compound & space group & system & functional & remark & result \\
\hline
BiLiSe₂ & P4mm, tetragonal & - & PBE & doubtful: the gap is so narrow that the bands may be inverted & hole mass (harmonic mean over directions) 0.159 m_e \\
HfZr3O8 & Pmm2 & +2.4% biaxial strain in the (100) plane, other dimensions held & PBE & doubtful & hole mass (harmonic mean over directions) 1.477 m_e \\
Cd4Zn2SSe5 & P3m1 & -1.5% biaxial strain in the (0001) plane, other dimensions held & PBEsol & - & hole mass (harmonic mean over directions) 0.236 m_e; energy relative to the unstrained cell 5.207 meV/atom; mean in-plane stress, positive in tension -1.979 GPa \\
BiLi₄Nb₂O₁₂Ta & R3, rhombohedral & +3% [0001] uniaxial strain, lateral dimensions fixed & r²SCAN+D3(BJ) & - & hole mass (harmonic mean over directions) 2.058 m_e; energy relative to the unstrained cell 7.525 meV/atom; uniaxial stress, positive in tension 7.441 GPa \\
Mg₃O₈Zn₅ & Imm2, orthorhombic & +0.75% biaxial strain parallel to (010) & LDA & - & hole mass (harmonic mean over directions) 0.827 m_e \\
HfGeSi2O8 & P3m1 & at 1.5 GPa & r2SCAN & - & hole mass (harmonic mean over directions) 1.741 m_e \\
Se₃SnTl₂ & P-1, triclinic & keeping the K₂SnSe₃ lattice & LDA & doubtful & hole mass (harmonic mean over directions) 0.462 m_e \\
La₂O₇ScTa & Cmmm, orthorhombic & - & PBEsol & - & hole mass (harmonic mean over directions) 1.263 m_e \\
orthorhombic lead dichloride & - & +3.6% biaxial strain in (010), no Poisson relaxation & PBE & - & hole mass (harmonic mean over directions) 2.957 m_e; energy relative to the unstrained cell 7.213 meV/atom; mean in-plane stress, positive in tension 0.971 GPa \\
cubic Ba₂BiO₆Sb & - & - & GLLB-SC & - & hole mass (harmonic mean over directions) 0.684 m_e \\
Ba3Zr2SnO9 & Cmmm & at 10 GPa & PBE & doubtful & hole mass (harmonic mean over directions) 1.177 m_e \\
Lu₄O₃Se₃ & Cm, monoclinic & - & revPBE+D3(BJ) & - & hole mass (harmonic mean over directions) 0.459 m_e \\
CaTa2O6 & P42/mnm & - & r2SCAN & - & hole mass (harmonic mean over directions) 2.441 m_e \\
Al₂GaP₃ & I-4m2, tetragonal & +2% biaxial strain in (100), no Poisson relaxation & LDA & - & hole mass (harmonic mean over directions) 0.292 m_e; energy relative to the unstrained cell 10.47 meV/atom; mean in-plane stress, positive in tension 4.038 GPa \\
thortveitite-type zinc pyrovanadate & - & +1% biaxial strain parallel to (010) & AM05+U & doubtful & hole mass (harmonic mean over directions) 1.516 m_e \\
AlB4N5 & R3m & - & PBE & - & hole mass (harmonic mean over directions) 0.977 m_e \\